Calculated properties

r2SCAN+rVV10 run on isolated Mo adatom on Cu(100) under 1.5% biaxial tensile strain finished: shortest interatomic distance to Cu at the equilibrium adsorption site (lowest in energy) = 2.59 Å, vertical distance above the outermost atom of the clean surface, at the minimum-energy site = 1.84 Å, Bader charge in the ground-state adsorption site = 0.36 e, adatom spin moment magnitude (Hirshfeld) at the preferred adsorption site = 3.98 Bohr magnetons